formula; symmetry; case; functional; remark; formation energy (EF = Eg/2) [eV]
Ca2N2Zn; I4/mmm; Ca(Zn) defect, growth conditions giving the lowest defect formation energy; r2SCAN with HSE06 band edges; -; 2.01
InN; F-43m; N(i) defect, at the chemical potentials of the host's decomposition phases; r2SCAN with HSE06 band edges; further charges may be stable; 2.22
FrO8ScSe2; P-3; Fr(i) defect, at the chemical potentials of the host's decomposition phases; r2SCAN with HSE06 band edges; -; 1.69
H7LiMg2Ru; P6_3/mmc; Al(Mg) defect, at the chemical potentials of the host's decomposition phases; r2SCAN with HSE06 band edges; -; 1.21
In2GeSe; I-42d; Se vacancy, in the growth that favours it most; r2SCAN+rVV10 with HSE06 band edges; -; 1.52
ordered Mg0.5Zn0.5Te; I-42d; Al(Zn) defect, growth conditions giving the lowest defect formation energy; r2SCAN+rVV10 with HSE06 band edges; further charges may be stable; 0.17
B6O18Sr7Zr; R-3; V(B) defect, growth conditions giving the lowest defect formation energy; r2SCAN with HSE06 band edges; -; 2.66
AuInS; P2_1/c; Tm(In) defect, growth conditions giving the lowest defect formation energy; r2SCAN with HSE06 band edges; further charges may be stable; 2.20
monoclinic GeP; C2/m; V(Ge) defect, most favourable growth environment for this defect, position 4i, (x, y, z) = (0.25, 0, 0.71); r2SCAN+rVV10 with HSE06 band edges; further charges may be stable; 1.05
BaHgSe2; Pmc2_1; V(Hg) defect, 2b site (0.5, 0.14, 0.51), under growth conditions most favorable to the defect; r2SCAN+rVV10 with HSE06 band edges; -; 1.12
Be2K2Na4O5; P4_2/mnm; Li(Be) defect, growth conditions giving the lowest defect formation energy; r2SCAN with HSE06 band edges; further charges may be stable; 0.20
wurtzite GaN; P63mc; C on N's site, in the growth that favours it most; r2SCAN with HSE06 band edges; -; 1.97